Computed values

tetragonal FeW2B2 (space group #127), uniaxial strain ∥ [001]: +1.5%, transverse dimensions constant by DFT-PBEsol → density of electronic states g(E) within roughly 0.2 eV on either side of the Fermi level 0.518 states/eV per atom, spin polarization near EF -43.81 %, highest spin moment of any atom 1.532 μB, local orbital moment on the most magnetic species 0.108 μB, strain energy 3.663 meV atom⁻¹, uniaxial tensile stress (negative in compression) 7.474 GPa
rhombohedral GaB4NP4 (space group #160) by DFT (LDA) → density of electronic states g(E) within roughly 0.2 eV on either side of the Fermi level 0.124 states/eV per atom
hexagonal NiWP (space group #189), uniaxial strain ∥ [0001]: -3.6%, transverse dimensions constant by DFT-HSE06 → density of electronic states g(E) within roughly 0.2 eV on either side of the Fermi level 0.526 states/eV per atom
Ta5C3P2 (space group R-3m), +1.5% uniaxial strain along [0001] by DFT-r2SCAN → density of electronic states g(E) within roughly 0.2 eV on either side of the Fermi level 0.252 states/eV per atom, strain energy 2.936 meV atom⁻¹, uniaxial tensile stress (negative in compression) 4.850 GPa
CdI2-type ZrTe2, +2.4% shear deformation between [11-20] and [1-100] by rev-vdW-DF2 → density of electronic states g(E) within roughly 0.2 eV on either side of the Fermi level 0.338 states/eV per atom, average vF 4.800 10⁵ m/s, strain energy 1.477 meV atom⁻¹, shear component of the stress tensor 0.687 GPa
tetragonal InTi2Ge (space group #123) by DFT-PBEsol → density of electronic states g(E) within roughly 0.2 eV on either side of the Fermi level 0.519 states/eV per atom, average vF 3.857 10⁵ m/s, modulus of rigidity (Hill average) 38.34 GPa, E_Hill 103.8 GPa, elastic stiffness constant C11 203.3 GPa, elastic stiffness constant C12 69.90 GPa
MnCoZn4 (space group Immm), on the lattice of MnRuZn4 by HSE12 → density of electronic states g(E) within roughly 0.2 eV on either side of the Fermi level 0.198 states/eV per atom, spin polarization near EF -19.16 %, highest spin moment of any atom 4.307 μB
tetragonal Ga5FeTa (space group #123), (001) plane strained biaxially by -1.5% by optPBE-vdW (remark: doubtful: the k-mesh, or the interpolation on it, may be too coarse) → density of electronic states g(E) within roughly 0.2 eV on either side of the Fermi level 0.461 states/eV per atom
hexagonal SnTe2 (space group #186) by DFT (LDA) (remark: doubtful: it relaxed to a cell whose proportions differ from the given one's by over 8%) → density of electronic states g(E) within roughly 0.2 eV on either side of the Fermi level 0.518 states/eV per atom
tetragonal Al2TeS (space group #123), using the Hg2TeS cell parameters by DFT (LDA) → density of electronic states g(E) within roughly 0.2 eV on either side of the Fermi level 0.395 states/eV per atom, average vF 8.073 10⁵ m/s
CeCu3B2 (space group P6/mmm) by DFT-PBEsol → density of electronic states g(E) within roughly 0.2 eV on either side of the Fermi level 1.030 states/eV per atom
tetragonal MnMgSi (space group #129), +2.4% [001] uniaxial strain by DFT (LDA) → density of electronic states g(E) within roughly 0.2 eV on either side of the Fermi level 0.481 states/eV per atom, spin polarization near EF -14.99 %, highest spin moment of any atom 2.123 μB